According to r2SCAN meta-GGA, O-doped 3C-SiC (F-43m) with 3.12% of the Si sites substituted (1.5×10²¹ cm⁻³) (periodic array of neutral dopants, at the undoped r2SCAN lattice, site symmetry mm2) (remark: not checked against measurements) has a mean linear lattice strain if the cell were freed of 0.070 %, a linear lattice strain per dopant density of 0.46 Å³ and a computed change in the band gap from the dopants' lattice strain alone of 0.001 eV.